{"compound": "ZrHf3Se2S2Te4", "space_group": "Cm", "method": "DFT (LDA)", "remark": "doubtful: it includes the strain energy of another functional's geometry", "mixing enthalpy with respect to Cm Hf3ZrSe4Te4 and Cm Hf3ZrS4Te4 [meV/atom]": 1.060}